First-principles data

Compound, Case, Theory, Remark, Transition-state energy relative to the separately adsorbed reactants [eV]
reaction Ru(EtCp)(dmpd)* + O* → Ru(dmpd)* + cyclo[C(CH2CH3)(O)CHCHCHCH]* on Ru(0001) precovered with 5.0 O per nm², "1.59 nm² cell, dmpd: 2,4-dimethylpentadienyl", r2SCAN+rVV10//rev-vdW-DF2, "the same calculation in rev-vdW-DF2 missed its lab check on clean surfaces' barriers; a lower path, on which other bonds change too, may exist; DFT didn't follow the whole path", 2.09
the reaction CH3CH2C(C)O* + O* → CH3CHC(C)O* + OH* on Mo(321), -, rev-vdW-DF2, this method missed its lab check, 1.31